ErZrRu2 in P4/mmm by DFT (PBEsol) → ΔE_f -0.5 eV per atom
IrLiSe2 in P-3m1 by DFT (r2SCAN) → ΔE_f -0.8 eV per atom
CrO12W3 in P1, no spin by r2SCAN+rVV10 → ΔE_f -2.1 eV per atom
Cs2Pt2Pb in Immm by DFT (PBE) → ΔE_f -0.1 eV per atom
potassium hexafluorovanadate(V) (KVF6) in R-3m by DFT (r2SCAN) → ΔE_f -3.1 eV per atom
Bi2Cl2O4Th in I4/mmm by r2SCAN+D4 → ΔE_f -2.4 eV per atom
CaIrP in Pnma by DFT (r2SCAN) → ΔE_f -0.9 eV per atom
ClO4Sb2Y in P4/mmm by DFT (r2SCAN) → ΔE_f -2.2 eV per atom
AgBa2Pt in P-3m1 by DFT (r2SCAN) → ΔE_f -0.6 eV per atom
BrFe2Y2 in P-6m2 by DFT (PBE) → ΔE_f -0.6 eV per atom
orthorhombic antiperovskite Ca3OSi in Pnma by r2SCAN+rVV10 → ΔE_f -1.7 eV per atom
ordered CoGa0.5Al0.5 in Fm-3m by DFT (r2SCAN) → ΔE_f -0.4 eV per atom
GeOsZr in P-62m by DFT (r2SCAN) → ΔE_f -0.7 eV per atom
RbTl2F3 in C2/c by r2SCAN+rVV10 → ΔE_f -2.1 eV per atom
BaZn in R-3m by optB86b-vdW → ΔE_f -0.2 eV per atom
BrLiOSn in P2_1/m by rev-vdW-DF2 → ΔE_f -1.5 eV per atom